## ZrTi3PdAu intermetallic (I4/mmm)
DFT (r2SCAN) results
formation enthalpy: -0.40 eV per atom